DFT results

## amorphous mixed oxide of indium, gallium and zinc in the atomic proportions 3:2:1, O atom (bonded to 1 In, 1 Ga and 2 Zn; 3.29 Å from the defect) at an O vacancy holding one H (charge +1; as H on metal; the missing O was bonded to 2 In, 1 Ga and 1 Zn; nearest metals Ga at 1.9 Å, Zn at 2.1 Å, In at 2.3 Å, In at 2.7 Å and In at 3.2 Å)
LAK on r2SCAN geometries results
remark: such values missed their lab check; a learned potential made the glass
¹⁷O quadrupole coupling constant (C_Q): 2.02 MHz

## Al_4 cluster on TiN(111) with NH at 100% of the next-layer N sites
r2SCAN+rVV10 results
remark: an idealized termination; this method missed its lab check; reactions weren't searched for, so a lower one may exist
energy difference E(surface bonds broken) − E(lowest intact form): -1.70 eV

## NH2/H-terminated GaN(10-10) (one NH2 on each surface Ga, one H on each surface N), band of the N-H stretch of hydrogen-bonded NH bonded to Ga and Hf (one mode per cell) at the reacting site after the step N-H* + HfCl4 → N-HfCl3* + HCl, 1.0 nm² cell
DFT (PBEsol) results
remark: not checked against measurements; the product may have lower forms; rough, from few k-points
in-plane infrared intensity Ix + Iy per cell: 1300 km/mol

## hydroxylated bixbyite Y2O3(111) substrate with 3.1 × 10¹⁴ bridging OH groups/cm², N atom (in C6H18N3Ti; bonded to 2 C and Ti) of the adsorbed product of the step O-H* + Ti(NMe2)4 → O-Ti(NMe2)3* + HNMe2, coverage 0.52 per nm²
HSE06 ΔSCF on r2SCAN+rVV10 geometries results
remark: not checked against measurements; the product may have lower forms
N 1s core-level shift with respect to N bound to 2 C and Ti in gaseous Ti(NMe2)4: -0.46 eV

## gas-phase ligand exchange between CrO2Cl2 and SiH(CH3)3 to form CrH(O)2Cl and SiCl(CH3)3
ωB97X-D3(BJ) results
remark: a species has a lower, rearranged form
d(Cr–H) of the new bond in the first product: 1.55 Å
Mayer bond order of the new Cr-H bond in the first product: 0.83
Hirshfeld partial charge on the Cr atom of the first product: 0.69 e

## silicon, substitutional Te adjacent to substitutional Pt, net spin 1 μB at charge +1 and 0 μB at charge 0
HSE06 hybrid DFT results
remark: the spin is unsure; such energies were too low in their lab check
vertical emission energy for recombination of a conduction band electron with the defect in charge state +1: 0.36 eV
vertical photoionization energy for electron emission from charge state 0: 0.71 eV
vertical emission energy for radiative hole capture at charge state 0: 0.43 eV
vertical photoionisation energy for hole release from charge state +1: 0.78 eV

## clean Ir(111), band of the antisymmetric C-H stretch of CH3 bonded to N (the 3rd highest in wavenumber of 3 such; 3 modes per cell) at the reacting site after the step Hf(NMe2)4 → Hf(NMe2)3* + NMe2*, 1.0 nm² cell
rev-vdW-DF2 results
remark: such values missed their lab check in r2SCAN+rVV10; the product may have lower forms
intensity-weighted ⟨ν̃_harm⟩: 2863 cm^-1

## α-quartz silica in P3_221, F interstitial defect adjacent to a substitutional C impurity at the Si site, net spin 1 μB at charge -2 and 0 μB at charge -3
HSE06 hybrid DFT results
remark: it has rearranged away from the named sites; the pair isn't bound at some charges; an unsure charge correction; such energies were too low in their lab check
vertical photoionization energy for electron emission from charge state -3: 4.05 eV
vertical emission energy for radiative hole capture at charge state -3: 3.78 eV

## niobium diboride in P6/mmm, diffusion of interstitial Zn
r2SCAN meta-GGA results
remark: not checked against measurements; the ideal crystal is unstable in this method
3D migration barrier: 3.44 eV
solution energy at the highest saddle point, relative to bulk Zn: 10.81 eV
energy of the true interstitial relative to the lowest-energy configuration, in which it occupies a host site: 3.24 eV
Em for the direct interstitial mechanism, solute never residing on a host site: 0.20 eV

## p(2×2) asymmetric-dimer reconstruction of clean Ge(100), Ru atom (bonded to 7 C, and to 3 Ge of the surface) of intact adsorbed Ru(EtCp)2, coverage 0.78 per nm²
HSE06 ΔSCF on r2SCAN+rVV10 geometries results
remark: its lab check passed, but had no case like this; partly dissociated, with a bond stretched by over 18%; its calibration, in a metal, may not carry over; less sure for a transition metal in a compound
Ru 3d5/2 core-level binding energy (CLBE, from the surface's pre-adsorption vacuum level, aligned to one measured peak): 285.16 eV

## Al vacancy near the interface of pseudomorphic Al0.5Ga0.5N on GaN(0001), 1.0 Å into the Al0.5Ga0.5N from interface 2, the N face, (000-1), of GaN against Al0.5Ga0.5N, at a site bonded to 4 N
r2SCAN meta-GGA results
remark: one site in one model; one charge is only metastable; a broken-symmetry spin state; the same calculation in HSE06 missed its lab check
+1/0 CTL relative to the GaN VBM: -0.05 eV

## protolytic elimination of HCl from WOCl3I + HI to form WOCl2I2 in the gas phase
PW6B95-D3(BJ)//ωB97X-D3(BJ) results
remark: the same calculation in ωB97M-V missed its lab check on transition metals' reaction enthalpies
reaction enthalpy ΔHr (298 K): 3.2 kJ/mol

## tantalum nitride in P-62m, vacancy-mediated La diffusion, on Ta's site, paired with a vacancy of Ta
r2SCAN meta-GGA results
remark: not checked against measurements; a structure wasn't relaxed in its final electronic state; activation energies built on it missed their lab check
migration energy along [001]: 5.31 eV
upper bound on the 3D migration barrier: 5.65 eV
maximum saddle-point energy of the dopant-moving jumps, with the lowest dopant–vacancy pair as zero: 4.87 eV

## clean Ti(0001), surface Ti atom (bonded to 9 Ti, and to N of the adsorbate; level with the adsorbate-free surface's top heavy atom; one of 2 alike) beside the adsorbed product of the step NH3 → NH2* + H* (NH3 dissociates at a bond to H), coverage 0.84 per nm²
PBEsol ΔSCF on r2SCAN+rVV10 geometries results
remark: its lab check passed, but had no case like this; the product may have lower forms
Ti 2p3/2 core-level binding energy relative to EF (calibrated against one experimental peak): 453.76 eV
binding energy offset of the titanium 2p3/2 photoemission peak from the substrate's own peak: 0.03 eV

## SiO2 film on (1-100)-oriented 4H-SiC, interstitial C (charge 0; 1.0 Å into the amorphous SiO2 from the interface; nearest its centre are C at 0.0 Å, O at 1.1 Å and C at 1.3 Å) in a stack
PBEsol on HSE06 geometries results
remark: atoms' shifts narrowly missed their lab check; one small model of the interface; includes a wider rearrangement of the stack; atoms move off their sites
initial-state shift in the 2p binding energy of one silicon atom caused by the defect centered 2.9 Å away: 0.66 eV
initial-state shift in the 1s binding energy of one oxygen atom caused by the defect centered 3.0 Å away: 0.08 eV
initial-state shift in the 1s binding energy of one carbon atom caused by the defect centered 3.2 Å away: 0.02 eV
initial-state shift in the 1s binding energy of one carbon atom caused by the defect centered 3.4 Å away: 0.26 eV
initial-state shift in the 2p binding energy of one silicon atom caused by the defect centered 3.4 Å away: 0.33 eV
defect-induced chemical shift of the silicon 2p binding energy (initial state, one atom, lower-valued of 2 environments at 3.5 Å from the defect centre): -0.06 eV

## β-Si3N4(0001) covered with NH2 (6.0 nm⁻²) and NH (6.0 nm⁻²), band of the rock of NH2 bonded to Si (mixed with the bend of NH bonded to two Si; the lower in wavenumber of 2 such; one mode per cell) at the reacting site before the step N-MoF5* + NH3 → N-MoF4(NH2)* + HF (earlier: MoF6 binds at N-H and loses F as HF; one surface proton had also moved), 1.5 nm² cell
r2SCAN+rVV10 results
remark: not checked against measurements
IR intensity per cell with the field normal to the surface: 0.5 km/mol